DFT-PBEsol predicts that beta-quartz silicon(IV) oxide (+0.75% uniaxial strain along [1-100]) has an avg. transverse strain εT of -0.247 %.
DFT-PBE predicts that Ni2SeS in P-6m2 (+2% uniaxial strain along [1-100]) has an avg. transverse strain εT of -0.786 %.
DFT-PBEsol gives Zn2HfSnO6 in R3 (+0.5% uniaxial strain along [11-20]) an avg. transverse strain εT of -0.167 %.
DFT (r2SCAN) predicts that cupric sulfide in P42/mmc, no. 131 (+1.5% uniaxial strain along [110]) has an avg. transverse strain εT of -0.759 %.
rev-vdW-DF2 predicts that Ge2As2Te5 in P-3m1 (+1.5% uniaxial strain along [11-20]) has an avg. transverse strain εT of -0.477 %.
DFT-PBEsol predicts that In5P3As2 in R3m, no. 160 (+1.5% uniaxial strain along [0001]) has an avg. transverse strain εT of -0.332 %.
DFT-PBE gives CsNiCl3-type cesium cadmium tribromide (+2% uniaxial strain along [11-20]) an avg. transverse strain εT of -0.443 %.
DFT-PBEsol predicts that SnGaMn6 in P-6m2, no. 187 (+1.6% uniaxial strain along [0001]) has an avg. transverse strain εT of -0.304 %.